Computed values

According to RPBE//r2SCAN+rVV10, the reaction Al(CH3)2* + F* + CH4(g) → Al(CH3)3* + HF(g) at a top Al atom (originally bonded to 5 F) on α-AlF3, (11-20) surface (surface area of 1.39 nm² per cell) (remark: not checked against measurements; a state may be metastable; includes a rearrangement of the surface) has a ΔE_rxn for the ligand-uptake step of 2.65 eV.
According to r2SCAN+rVV10, the reaction AlCl3* + PMe3(g) → AlCl3(PMe3)* at a top Al atom (originally bonded to 3 O) on bare a-Al2O3 (surface area of 1.11 nm² per cell) (remark: not checked against measurements; a state may be metastable; one patch of a glass that a learned potential made) has a ΔE_rxn for the ligand-uptake step of -0.97 eV.
According to r2SCAN+rVV10, the reaction Hf* + pyridine(g) → Hf(py)* (py = pyridine) at a top Hf atom (originally bonded to 4 O and 3 Cl) on chlorinated monoclinic HfO2(-111), with 9.2 Cl per nm² (1.31 nm² cell) (remark: not checked against measurements; includes the strain of a crowded layer; may include a rearrangement of the surface) has a ΔE_rxn for the ligand-uptake step of -1.69 eV.